DFT results

When a surface Cu atom (bonded to O, and to Zn of the adsorbate; 1.2 Å below the adsorbate-free surface's top heavy atom) beside reacted ZnEt2 (split into C2H5Zn (on Cu and O) and C2H5O (with O from the slab, with no bond to the surface)) on bare Cu2O (111) substrate (adsorbed at an areal density of 0.81/nm²) is calculated with r²SCAN+rVV10 (remark: another termination may be more stable; the surface is metastable, as it has a lower form; includes a rearrangement of the slab; other products may be lower), the Cu–O bond length is 1.96 Å and the Cu(surface)-Zn(adsorbate) bond distance is 2.60 Å.